First-principles data

compound	space group	case	method	remark	result	experiment
(100) ordered GaP0.5Sb0.5 surface	No. 31	4.1 Å film	DFT (PBEsol)	doubtful: it includes the strain energy of another functional's geometry	surface formation energy 0.5 J/m^2	-
(100) ordered Ta0.8Nb0.2C surface	No. 12	9.1 Å film	DFT (r2SCAN)	-	work function φ 4.2 eV	-
(11-20) CuPt-ordered In0.5Al0.5P surface	No. 160	4.0 Å film	DFT (PBEsol)	-	calculated E_gap 2.0 eV	In0.5Al0.5P (alloy, F-43m): smallest direct gap = 2.61 eV (film, 6e+17 carriers per cm³, p-type cladding layer in laser structure, photoreflectance)
(010) CaCdS2O8 surface	No. 38	3.5 Å film	DFT (PBEsol)	-	surface formation energy 0.3 J/m^2	-
ScNbSi4	No. 139	tungsten atom occupying a niobium lattice site (W_{Nb}), 1 in 4	DFT (PBE)	doubtful: it includes the strain energy of another functional's geometry	substitution energy E_sub 1.6 eV	-
(110) zinc-blende indium(III) antimonide surface	-	7.0 Å film	DFT (PBE)	-	surface formation energy 0.4 J/m^2	-
ordered Si0.375Ge0.625	No. 215	neutral silicon antisite on the germanium site (Si_{Ge}) (next to 4 Ge), 32-atom cell, Ge-rich	PET-MAD-S 1.6 (machine-learned potential)	-	defect formation enthalpy ΔH_f 0.0 eV	-
hcp Pb	P63/mmc	(0001) surface, 14.6 Å film	DFT (PBEsol)	-	work function φ 3.8 eV	Pb (Fm-3m): work function = 4 eV (photoelectric)
MoN (molybdenum mononitride)	No. 194	neutral oxygen interstitial defect (O_{i}), 32-atom cell, N-rich	DFT (LDA)	doubtful: it includes the strain energy of another functional's geometry	defect formation enthalpy ΔH_f 2.7 eV	-
(001) ordered Hf0.5Ti0.5O2 surface	No. 13	10.2 Å film	PET-MAD-S 1.6 (machine-learned potential)	-	surface formation energy 1.3 J/m^2	-
ordered Sn0.5Si0.5O2	No. 82	antimony atom occupying a silicon lattice site (Sb_{Si}), 1 in 5	DFT (r2SCAN)	-	total magnetization of the cell 1 μB; largest atomic spin magnetic moment 0.106 μB	-
Janus SnSSe	P3m1	sheet, 2 layers	PBEsol+D3(BJ)+SOC	doubtful	CBM depth below vacuum 5.6 eV	-